Computed values

When the reaction RuO4 → RuO3* + O* at a full inhibitor layer of butyltrihydroxysilane (bound by Si(nBu)(OH)3 → SiC4H11O3* + ½ H2; 5.6 per nm²) on bare TiN(100) surface (1.78 nm² cell, gas at 10 Pa) is calculated with transition-state theory on rev-vdW-DF2//r2SCAN+rVV10 (remark: not checked against measurements; from a constrained structure, not a true saddle; with estimated vibrations), the log10 of the rate constant of the reaction from the adsorbed state in s⁻¹ (250 °C) is -24.4.
When the reaction [C4H9S]* + Mo(NMe2)4 → NMe2* + [C4H9S]Mo(NMe2)3 (Mo(NMe2)4 = tetrakis(dimethylamido)molybdenum) at a full inhibitor layer of butanethiol (bound by BuSH → C4H9S* + ½ H2; 6.1 per nm²), less one molecule per cell, on clean (110) surface of tungsten (1.48 nm² cell, gas at 10 Pa) is calculated with transition-state theory on optB88-vdW//r2SCAN+rVV10 (remark: not checked against measurements; from a constrained structure, not a true saddle; the reference layer relaxed to a lower form; with estimated vibrations), the log10 of the rate constant of the reaction from the adsorbed state in s⁻¹ (250 °C) is -46.7.
We ran transition-state theory on HSE06-D3(BJ)//r2SCAN+rVV10 on the reaction CoCp(CO)2 → Co(C5H5)(CO)* + CO (CoCp(CO)2 = dicarbonyl(cyclopentadienyl)cobalt) at a full inhibitor layer of bis(dimethylamino)dimethylsilane (bound by SiMe2(NMe2)2 + H* → SiC4H12N* + C2H7N; 2.1 per nm²) on a-SiO2 (4.1 OH/nm²) (1.45 nm² cell, gas at 10 Pa) (remark: not checked against measurements; its electronic state is in doubt; one patch of a glass that a learned potential made; the slab has a lower form; with estimated vibrations) and found that its log10 of the rate constant of the reaction from the adsorbed state in s⁻¹ (250 °C) is -6.3.
We ran transition-state theory on ωB97M-V//r2SCAN+rVV10 on the reaction [C4H9S]* + HfCl4 → Cl* + [C4H9S]HfCl3 at a full inhibitor layer of butanethiol (bound by BuSH + NH2* → C4H9S* + NH3; 3.8 per nm²) on (001)-oriented monoclinic HfO2 with an aminated surface of 3.8 NH2 bridges and 3.8 OH bridges per nm² (1.06 nm² cell, gas at 10 Pa) (remark: not checked against measurements; from a constrained structure, not a true saddle; the constraint may raise the top; the slab has a lower form; with estimated vibrations) and found that its log10 of the rate constant of the reaction from the adsorbed state in s⁻¹ (250 °C) is 2.5.
We ran transition-state theory on rev-vdW-DF2//r2SCAN+rVV10 on the reaction [C7H5O2]* + Ru(EtCp)2 → EtCp* + [C7H5O2]Ru(EtCp)* (Ru(EtCp)2 = bis(ethylcyclopentadienyl)ruthenium) at a full inhibitor layer of benzoic acid (bound by PhCOOH → C7H5O2* + ½ H2; 1.9 per nm²) on clean (0001) surface of ruthenium (1.57 nm² cell, gas at 10 Pa) (remark: not checked against measurements; from a constrained structure, not a true saddle; its electronic state is in doubt; with estimated vibrations) and found that its log10 of the rate constant of the reaction from the adsorbed state in s⁻¹ (250 °C) is -28.1.
We ran transition-state theory on rev-vdW-DF2//r2SCAN+rVV10 on the reaction [C5H4N]* + Ru(chd)(CO)3 → [C5H4N]Ru(chd)(CO)2* + CO (Ru(chd)(CO)3 = tricarbonyl(1,3-cyclohexadiene)ruthenium) at a full inhibitor layer of pyridine (bound by pyridine → C5H4N* + ½ H2; 4.7 per nm²), less one molecule per cell, on clean (111) surface of copper (1.48 nm² cell, gas at 10 Pa) (remark: not checked against measurements; from a constrained structure, not a true saddle; with estimated vibrations) and found that its log10 of the rate constant of the reaction from the adsorbed state in s⁻¹ (250 °C) is -18.1.
We ran transition-state theory on HSE06-D3(BJ)//r2SCAN+rVV10 on the reaction O-H* + MoCl5 → O-MoCl4* + HCl at a full inhibitor layer of octylphosphonic acid (bound by OctPO3H2 → OctPO3H2*; 4.5 per nm²) on a-Al2O3 (7.2 OH/nm²) (1.11 nm² cell, gas at 10 Pa) (remark: not checked against measurements; from a constrained structure, not a true saddle; one patch of a glass that a learned potential made; the reference layer relaxed to a lower form; the slab has a lower form; with estimated vibrations) and found that its log10 of the rate constant of the reaction from the adsorbed state in s⁻¹ (400 °C) is -28.8.
When the reaction MoCl5 → MoCl4* + Cl* (opening one of the surface's Si-Si bonds) on Cl-passivated Si(100)-2×1 with each dimer atom bonded to one Cl (1.18 nm² cell, gas at 10 Pa) is calculated with transition-state theory on HSE06-D3(BJ)//r2SCAN+rVV10 (remark: r2SCAN+rVV10 missed its lab check on sticking probabilities; a spin crossing wasn't calculated; an upper limit; with estimated vibrations), the log10 of the rate constant of the reaction from the adsorbed state in s⁻¹ (250 °C) is -2.5.